Calculated properties

HSE06 predicts that Ba3Tm2O6 in C2/m, monoclinic (remark: 4f levels left out) has a theoretical energy gap of 3.99 eV.